Calculated properties

| compound | case | theory | remark | result |
|---|---|---|---|---|
| amorphous gallium-zinc oxide (1:5 Ga:Zn) | O atom (bonded to 1 Ga and 3 Zn at 1.92 to 2.11 Å), quenched, defect-free, sample ID 6 | HSE06 on r2SCAN geometries | such values missed their lab check; a learned potential made the glass | C_Q(¹⁷O) -3.02 MHz |
| c-silicon | Au_Si–Cr_i pair, charge 0, spin 3/2, about C3v symmetry, nucleus: Si with 4 Si at 2.36 Å, 6.07 Å from the atom with the most spin, mean of 6 alike | PBEsol on HSE06 geometries | may be spin-contaminated; sensitive to the k-mesh; the isotropic part lacks core polarization | Si-29 contact hyperfine constant 3.63 MHz; anisotropic ²⁹Si hyperfine constant b (A∥ = a + 2b) 0.66 MHz |
| gaseous MoCpCl2 | name: dichloro(cyclopentadienyl)molybdenum | G0W0@ωB97X-D3(BJ)//ωB97X-D3(BJ) | not checked against measurements | electron binding energy of occupied level 19, numbered downward from the highest with degenerate levels taken together 19.3 eV; electron binding energy of occupied level 20, numbered downward from the highest with degenerate levels taken together 23.5 eV; electron binding energy of occupied level 21, numbered downward from the highest with degenerate levels taken together 23.6 eV; electron binding energy of occupied level 22, numbered downward from the highest with degenerate levels taken together 23.7 eV; electron binding energy of occupied level 23, numbered downward from the highest with degenerate levels taken together 23.9 eV; electron binding energy of occupied level 24, numbered downward from the highest with degenerate levels taken together 28.3 eV |
| the reaction N2H4* → 2 NH2* on Rh(211) precovered with 1.7 hfac per nm² | 1.78 nm² cell, hfac: hexafluoroacetylacetonate | r2SCAN+rVV10//rev-vdW-DF2 | the same calculation in rev-vdW-DF2 missed its lab check on clean surfaces' barriers; the layer has a lower arrangement that the search missed; the search may have missed a lower arrangement of the layer; the slab's lower magnetic state isn't used | Ea,rev (from separately adsorbed products) 2.42 eV |
| V_Ga-H complex near the interface of coherently strained Al0.25Ga0.75N on GaN(0001) | 4.2 Å into the Al0.25Ga0.75N from interface 1, the Ga face, (0001), of GaN against Al0.25Ga0.75N | r²SCAN | one site in one model; not checked against measurements | energy change upon passivation, with atoms supplied by or released as H2 molecules and the Fermi energy at the center of the GaN bandgap (negative when exothermic) -2.50 eV |
| hydroxylated α-Al2O3(0001), with 15.3 bridging OH per nm² | reaction O-AlH2(NEtMe2)* + H2O → O-AlH(OH)(NEtMe2)* + H2 (co-reactant's ligand exchange; following O-H* + AlH3(NEtMe2) → O-AlH2(NEtMe2)* + H2; the grafted Al is bonded to one O and one OH of the surface), 1.37 nm² cell | r2SCAN+rVV10 | other bonds change too | change in activation energy on including ZPE, with the adsorbed state as the initial state -0.13 eV; ZPE correction to the apparent activation barrier, measured from the separated reactants -0.07 eV; difference in zero-point energy between the separated products and the separated reactants (products minus reactants) -0.15 eV |
| surface step CH3CH(C)NCHCNC(CH2)CH2* + O* → CH3CH(C)NCHCNC(CH)CH2* + OH* on the (111) face of nickel | - | r2SCAN+rVV10//rev-vdW-DF2 | not checked against measurements | reaction energy for separately adsorbed reactants and products 0.55 eV |
| Si-O bond breaking by H3PO4(aq) plus H3O⁺(aq) in SiO2 modeled as a Si(OSiH3)2F-OSiH3 cluster | 1 M pre-complexed etchant, +3 explicit H2O, associative route | LC-ωPBE-D3(BJ)/SMD//B3LYP-D4 | this method missed its lab check; the change with temperature is unreliable | log10(k_Eyring/s⁻¹) per bond at 80 °C with 1 mol/L pre-associated etchant 1.2; log10(k_Eyring/s⁻¹) per bond at 160 °C with 1 mol/L pre-associated etchant 1.3 |